free-standing TiO2 in the rutile structure (P42/mnm, (100) slab, thickness = 6 cation layers), (2×2) surface cell of 54 Å², 3 NH3 adsorbed per side | r2SCAN+rVV10 (remark: not checked against measurements; these methods wrongly put other TiO2 phases below rutile) | energy relative to the bulk rutile (P42/mnm) phase and free NH3 at 0 K: 34.9 meV per cation